formula  symmetry  system  method  remark  result
bare Ru(0001)  -  surface Ru atom (bonded to 9 Ru, and to O of the adsorbate; 0.1 Å above the adsorbate-free surface's top heavy atom; one of 3 alike) beside adsorbed atomic O, coverage 0.99 per nm²  PBEsol ΔSCF on r2SCAN+rVV10 geometries  -  Ru 3d5/2 binding energy (referenced to the Fermi level, calibrated to one measured line) 279.98 eV; XPS chemical shift of Ru 3d5/2 from the substrate component -0.01 eV
the reaction CHC* + O* → C2* + OH* on Cu(111)  -  -  RPBE//rev-vdW-DF2  -  activation barrier with respect to the separately adsorbed reactants 0.87 eV
a-In–Ga–Zn–O with cation ratio In:Ga:Zn = 3:1:2  -  In atom (with a share of the trapped electrons; neighbours O at 2.16, 2.16, 2.21, 2.29 and 2.29 Å; nearest metal In at 2.96 Å; 1.89 Å from the defect) at an O vacancy (charge 0; the missing O was bonded to 2 In and 1 Ga; nearest metals In at 1.7 Å, In at 1.9 Å, Ga at 2.3 Å, In at 3.3 Å and In at 3.7 Å)  r2SCAN ΔSCF  not checked against measurements; a learned potential made the glass; it may ionize in a larger cell  In 3d core-level shift (CLS) from the mean In binding energy in the pristine film -0.76 eV
a-In–Ga–Zn–O with cation ratio In:Ga:Zn = 1:1:2  -  Zn atom (bonded to 4 O; 3.83 Å from the defect) at an O vacancy holding one H (charge -1; as H on metal; the missing O was bonded to 2 In and 2 Zn; nearest metals Zn at 1.6 Å, In at 1.9 Å, Zn at 2.3 Å, In at 2.8 Å and Zn at 3.5 Å)  r²SCAN  not checked against measurements; a learned potential made the glass; metals trap two of the electrons, and in HSE06 such forms are almost never as stable as charge +1; without the cell's charged background, about 0.2 eV higher per unit of positive charge; with the core hole its sign may differ  initial-state Zn 1s binding energy relative to the average for zinc in the defect-free film -0.01 eV; initial-state Zn 1s core-level binding energy shift relative to the same atom in the defect-free structure 0.23 eV
the gas-phase reaction FeCpI(CO)2 → FeCp(CO)2 + I  -  -  r2SCAN-D4//PBE0-D3(BJ)  -  bond dissociation energy at 298 K (as an enthalpy) 195.3 kJ/mol
Al  Fm3̄m, #225  substitutional W dopant (W_Al), 108-site supercell  r²SCAN  -  Bader charge on W -3.77 e; shortest tungsten-aluminum distance 2.78 angstrom; off-centre shift of tungsten relative to its lattice site 0.00 angstrom; number of atoms in the first coordination shell around W 12; trace of the relaxation volume tensor -3.8 Å3; isotropic part of the elastic dipole tensor -2.2 eV
C15 YNi₂  -  r2SCAN structure  r2SCAN + spin-orbit coupling + Boltzmann transport with a constant mean free path  the same calculation in r2SCAN missed its lab check; the mean Hall coefficient's sign depends on the scattering that is assumed  low-field ordinary Hall constant at 295 K (positive if hole-like) -1.15 ×10⁻¹⁰ m³/C
Si(100)-(2×1) slab with one H per dimer atom, after 2.5 HCl molecules per nm² are adsorbed  -  1.18 nm² cell  HSE06//r2SCAN+rVV10  a rebuilt layer, which a real surface needn't reach; r2SCAN+rVV10 missed its lab check on level shifts  valence band maximum of the slab relative to vacuum -5.89 eV; slab E_C relative to the vacuum level -3.87 eV
α-AlF₃(011̄2) at the hexacoordinated surface site  -  ligand transfer F* + SiCl4 → Cl* + SiFCl3, which hands Cl to a top Al atom (originally bonded to 6 F), 1.92 nm² cell  r2SCAN+rVV10  -  zero-point energy correction to the pre-reaction adsorption energy 0.03 eV; ZPVE correction to ΔE_rxn (separated products relative to separated reactants) 0.00 eV
clean TiN(100)  -  benzoic acid adsorbed, 1.16 nm² cell  r2SCAN+rVV10  -  nearest-neighbor distance from the molecule's O to surface Ti 2.11 angstrom; largest relative O–C bond length change (elongation) in the adsorbed molecule 5 %; net charge of the adsorbed molecule by Bader charge analysis -0.74 e
α-quartz SiO₂  -  Si monovacancy paired with interstitial H (V_Si–Hᵢ), charge -2, spin 1/2, about C1 symmetry, nucleus: O with 2 Si at 1.60 to 1.81 Å, part of the defect, 2.49 Å from the atom with the most spin  r2SCAN on HSE06 geometries  -  ¹⁷O NQCC -6.31 MHz; spin-up minus spin-down electron count in the atom's Voronoi cell 0.034 electrons
surface-hydroxylated m-ZrO₂(1̄11) (4.5 OH_br/nm²)  -  N atom (in C2H7NOZr; bonded to 2 C and Zr, and to Zr of the surface) of the adsorbed product of the step (O)2Zr(NMe2)2* + H2O → (O)2Zr(NMe2)(OH)* + HNMe2 (earlier: Zr(NMe2)4 binds at O-H and loses NMe2 as HNMe2, then the grafted group loses NMe2 as HNMe2 to another O-H), coverage 0.75 per nm²  PBEsol ΔSCF on r2SCAN+rVV10 geometries  its lab check passed, but had no case like this; the product may have lower forms  E_B(N 1s) (adsorbate-free surface E_vac = 0, calibrated to one experimental line) 402.38 eV
180° domain wall of (100) orientation in HfO₂ in its polar orthorhombic Pca2_1 structure  -  with the tetragonal pattern kept and the polar layers shifted by half a cell, strained across the polar axis by 0% along a and -1.5% along b  r2SCAN+rVV10  not checked against measurements  domain wall energy 525 mJ/m²; energy barrier for collective wall migration by one step (O remains in its cation tetrahedron) 6.2 mJ/m²; zero-barrier field for whole-wall motion (T = 0 K, oxygen remaining in its tetrahedral cation cage) 0.70 MV/cm; ΔP across the wall (O staying in its cation tetrahedron) 113.0 μC cm⁻²; wall-normal expansion 13 pm
single Ta adatom on a free monolayer of MoS2, with one top S in 16 missing  -  unreacted with the surface  r2SCAN+rVV10  this method missed its lab check  E_b = E_slab + E_atom − E_slab+atom 6.28 eV
SiMe3(OMe) adsorbed on bare Rh(111)  -  coverage 1.01 per nm², intact  rev-vdW-DF2  -  shortest O_ads–Rh_surf bond distance 2.38 angstrom
HfCl₄ + Si₂H₆ → HfHCl₃ + SiH₃SiH₂Cl (gas-phase ligand exchange)  -  -  ωB97M-V//ωB97X-D3(BJ)  -  transmission coefficient κ (Eckart tunneling, highest TS, 100 °C) 1; transmission coefficient κ (Eckart tunneling, highest TS, 200 °C) 1; transmission coefficient κ (Eckart tunneling, highest TS, 300 °C) 1; transmission coefficient κ (Eckart tunneling, highest TS, 400 °C) 1
Ru(dmbd)(CO) adsorbed on Al-terminated RuAl(100)  -  dmbd: 2,3-dimethylbutadiene  rev-vdW-DF2  -  net adsorbate charge (Bader partitioning of the electron density) -2.05 e; adsorbate-induced work function change, one adsorbate per 1.07 nm² 0.15 eV; highest harmonic vibrational frequency of the adsorbate 3036 cm^-1
isolated neutral Ni–Sb diatomic system  -  lowest electronic state found, relative to the separate atoms  scalar-relativistic CCSD(T)  not checked against measurements  interatomic potential at 2.2 Å -1.546 eV
wurtzite GaN with Sc on 16.7% of the cation sites  -  (0001) film at -1% biaxial strain, one quasi-random Ga40Sc8N48 cell, uniform polarization reversal through the layered hexagonal structure  LDA  not checked against measurements  barrier height for polarization switching 504.1 meV per formula unit; energy offset of the reversed-polarization state from the starting state, without dopant migration 0.4 meV per formula unit
amorphous Si3N4 with 4.3 NH2 and 4.3 NH per nm²  -  reaction AcOH → OAc* + H* (by O-H scission, opening one of the surface's Si-N bonds; AcOH = acetic acid), 1.16 nm² cell  ωB97M-V//r2SCAN+rVV10  not checked against measurements; its edge-sharing tetrahedra may be unusually reactive; one patch of a glass that a learned potential made; the slab has a lower form  reaction energy with the products still adsorbed, referenced to the separated reactants -1.25 eV
the aqueous conversion of [Cu(C2H4N4)(H2O)5]²⁺ (octahedral, doublet, ligand bound by 1 ring N, protonated at ring N) to [Cu(C2H4N4)(H2O)4]²⁺ (square pyramidal, doublet, ligand bound by 1 ring N, protonated at ring N)  -  balanced by liquid water; ligand, in any protonation state: 3-amino-1,2,4-triazole  ωB97M-V/SMD//B3LYP-D4 with no outer waters  not checked against measurements  standard Gibbs energy difference (products − reactants) at 25 °C 8.9 kJ/mol
polar orthorhombic (Pca21) ZrO₂ with La on 12.5% of the cation sites and compensating vacancies on 3.12% of the O sites, with the dopants filling adjacent cation planes in turn, normal to the polar phase's b axis  -  stress-free, Zr28La4O62 cell  LDA  not checked against measurements  computed band gap (counting any defect levels) 3.5 eV
decomposition SiI₃CH₂CHCH₂* → SiI₂CH₂CHCH₂* + I* over Si-terminated PtSi(011), indexed with b < a < c  -  -  rev-vdW-DF2  the barrier may be too low, as DFT didn't follow the whole path  stretched Si-I bond length in the TS geometry (bond breaking) 3.07 angstrom; imaginary frequency of the transition state (magnitude, rigid slab) 15 cm^-1; net atomic Bader charges summed over the adsorbate in the transition state -1.42 e; ZPVE correction to the forward barrier height -0.02 eV
InGaZnO₄  P2/m, #10  Al dopant on a Ga site paired with an Al dopant on a Zn site (Al_Ga–Al_Zn), Ga and Zn ordered in rows, charge +1  r²SCAN  -  average Bader charge of 2 O atoms 3.3 Å from the defect center -1.44 e; net atomic charge from Bader analysis for one O atom 3.5 Å from the center of the defect -1.30 e; net atomic charge from Bader analysis for one O atom 3.6 Å from the center of the defect -1.30 e; net atomic charge from Bader analysis for one Ga atom 3.6 Å from the center of the defect 1.91 e; net atomic charge from Bader analysis for one Zn atom 3.6 Å from the center of the defect 1.33 e; average Bader charge of 2 Zn atoms 4.3 Å from the defect center 1.33 e